Crystal; Case; Theory; Remark; Result
bare CoSi2(111), ending in a Si-Co-Si trilayer; "F atom (in F4Mo; bonded to Mo; one of 3 alike) of reacted MoF6 (split into F4Mo (on Co and Si) and 2 × F (on Si)), coverage 0.91 per nm²"; r2SCAN ΔSCF on r2SCAN+rVV10 geometries; "its lab check passed, but had no case like this; other products may be lower"; BE(F 1s) relative to the Fermi edge with single-line experimental calibration 684.32 eV
hydroxylated monoclinic HfO2(-111), with 2.3 terminal OH and 2.3 bridging OH per nm²; "F atom (bonded to C, and to Hf of the surface; one of 2 alike) of intact adsorbed octafluorocyclobutane, coverage 0.76 per nm²"; HSE06 ΔSCF on r2SCAN+rVV10 geometries; its lab check passed, but had no case like this; BE(F 1s) relative to E_vac of the surface prior to adsorption (single-line experimental calibration) 694.11 eV
bare Ir(111); "F atom (bonded to C; one of 3 alike) of intact adsorbed CF3, coverage 0.98 per nm²"; r2SCAN ΔSCF on r2SCAN+rVV10 geometries; its lab check passed, but had no case like this; BE(F 1s) relative to the Fermi edge with single-line experimental calibration 685.55 eV
amorphous Al2O3 bearing 7.2 fluorine atoms per square nanometer; "surface F atom (bonded to Al; 1.5 Å below the surface's top heavy atom)"; r2SCAN ΔSCF on r2SCAN+rVV10 geometries; "its lab check passed, but had no case like this; one small patch, and a learned potential made the glass; the surface is metastable, as it has a lower form"; EB(F 1s) (E_vac = 0, calibrated to one experimental line) 691.86 eV
fluorine-passivated Si(100)-2×1 surface with a single F on every dimer atom; "F atom (bonded to Si of the surface; one of 2 alike) of reacted XeF2 (split into Xe (with no bond to the surface) and 2 × F (on Si)), surface coverage 0.85 nm⁻²"; HSE06 ΔSCF on r2SCAN+rVV10 geometries; "its lab check passed, but had no case like this; other products may be lower"; BE(F 1s) relative to E_vac of the surface prior to adsorption (single-line experimental calibration) 692.07 eV
bare AlN(10-10); "F atom (bonded to W, and to Al of the surface; one of 3 alike) of intact adsorbed WF6, coverage 1.08 per nm²"; HSE06 ΔSCF on r2SCAN+rVV10 geometries; "its lab check passed, but had no case like this; partly dissociated, with a bond stretched by over 18%; at best metastable, as a reacted form is lower; less sure, as electrons probably drifted into a level that the hole pulls down"; BE(F 1s) relative to E_vac of the surface prior to adsorption (single-line experimental calibration) 691.00 eV
bare RuAl(110); F atom (bonded to Al of the surface) of reacted CF2 (split into CF (on Ru) and F (on Al)), coverage 1.00 per nm²; PBEsol ΔSCF on r2SCAN+rVV10 geometries; "its lab check passed, but had no case like this; other products may be lower"; BE(F 1s) relative to the Fermi edge with single-line experimental calibration 684.24 eV
bare amorphous InGaZnO4; F atom (bonded to 2 Zn of the surface) of reacted ClF3 (split into ClF2 (on In and O) and F (on Zn)), coverage 0.86 per nm²; r2SCAN ΔSCF on r2SCAN+rVV10 geometries; "its lab check passed, but had no case like this; one small patch, and a learned potential made the glass; other products may be lower"; BE(F 1s) relative to E_vac of the surface prior to adsorption (single-line experimental calibration) 689.81 eV
(0001) face of ruthenium with 25% of its hcp hollows filled by oxygen in a 2×2 superstructure; "F atom (in F3S; bonded to S; one of 3 alike) of reacted SF4 (split into F3S (on Ru) and F (on Ru)), surface coverage 0.99 nm⁻²"; PBEsol ΔSCF on r2SCAN+rVV10 geometries; "its lab check passed, but had no case like this; other products may be lower"; BE(F 1s) relative to the Fermi edge with single-line experimental calibration 686.04 eV
amorphous SiO2 with 4.1 OH per nm²; "F atom (in F2Si; bonded to Si; one of 2 alike) of reacted SiF2 (inserted into a surface Si-O bond), coverage 0.69 per nm²"; HSE06 ΔSCF on r2SCAN+rVV10 geometries; "its lab check passed, but had no case like this; one small patch, and a learned potential made the glass; the surface is metastable, as it has a lower form; other products may be lower"; BE(F 1s) relative to E_vac of the surface prior to adsorption (single-line experimental calibration) 692.31 eV
model 2 of SiO2 on polar 4H-SiC surfaces; "added F atom (bonded to 1 Si at 1.59 Å; 0.7 Å into the amorphous SiO2 from the interface at the Si face (0001) of 4H-SiC) at a Si dangling bond (backed by three C) with added F (charge 0; 0.1 Å into the 4H-SiC from the interface at the Si face (0001) of 4H-SiC) in a stack"; HSE06 ΔSCF; "atoms' shifts narrowly missed their lab check; one small model of the interface"; BE(F 1s) from the valence-band edge EV of 4H-SiC after calibration against a single measured line 684.03 eV
Mo(110)-(2×1) with 0.5 ML of O in threefold hollow sites; "F atom (bonded to C; one of 3 alike) of intact adsorbed CF3COOH, surface coverage 0.89 nm⁻²"; RPBE ΔSCF on r2SCAN+rVV10 geometries; "its lab check passed, but had no case like this; at best metastable, as a reacted form is lower"; BE(F 1s) relative to the Fermi edge with single-line experimental calibration 688.16 eV
bare TiSi2 (001) substrate (C54 phase); "F atom (bonded to Ti of the surface; one of 3 alike) of reacted ClF3 (split into Cl (on Ti) and 3 × F (on Ti)), surface coverage 0.64 nm⁻²"; RPBE ΔSCF on r2SCAN+rVV10 geometries; "its lab check passed, but had no case like this; the thin slab distorts; the surface is metastable, as it has a lower form; other products may be lower"; BE(F 1s) relative to the Fermi edge with single-line experimental calibration 683.66 eV
β-Si3N4(0001) with 6.0 F and 6.0 NH per nm²; F atom (bonded to Si of the surface) of reacted F2 (split into F (on N) and F (on Si)), surface coverage 0.67 nm⁻²; r2SCAN ΔSCF on r2SCAN+rVV10 geometries; "its lab check passed, but had no case like this; other products may be lower"; BE(F 1s) relative to E_vac of the surface prior to adsorption (single-line experimental calibration) 691.42 eV
bare m-ZrO2(-111) surface; F atom (bonded to 2 Zr of the surface) of reacted F2 (split into 2 × F (on Zr)), surface coverage 0.75 nm⁻²; HSE06 ΔSCF on r2SCAN+rVV10 geometries; "its lab check passed, but had no case like this; other products may be lower"; BE(F 1s) relative to E_vac of the surface prior to adsorption (single-line experimental calibration) 689.68 eV